Computed values

Formula	Symmetry	Case	Theory	Remark	Result
zincblende Si₀.₅Ge₀.₅	-	(110) surface, 5.9 Å thick hydrogen-passivated film	HSE06	-	valence band maximum below the vacuum level 5.1 eV
SrNb₃C₆	R3m	-	rSCAN	doubtful: it includes the strain energy of another functional's geometry	heat of formation 0.0 eV per atom
Sb₂Se₂Te	R3m	-	HSE06@PBE	doubtful: the step to a band edge, which was taken from another method's bands, may not hold here	computed direct gap Eg,dir 0.217 eV
RbKAl2F8	Cmmm	Ge substituting for Al, 1 in 4	PBE+D3	-	computed widest band gap in the vicinity of the Fermi level 3.562 eV; computed HOMO-LUMO energy gap ΔEHL 0.238 eV
InGa₂AsP₂	Cc	-	PBEsol	-	computed band gap 0.8 eV
LaRu₂Al₂B	P4/mmm	-	PBE	-	DOS near EF (about ±0.4 eV) 0.418 states/eV per atom
Al₂AsBi	P3m1	-	PBEsol	-	lattice parameter a 4.233 angstrom; c-axis length 6.996 angstrom; theoretical density 5.167 g/cc; average nearest-neighbor distance ⟨dNN⟩ 2.542 angstrom; shortest interatomic distance d_min 2.478 angstrom
AlBN2	-	sheet	LDA	doubtful: the cell and its end members may not have kept one structure	alloy formation energy referenced to the corresponding BN and AlN sheets 285.3 meV per atom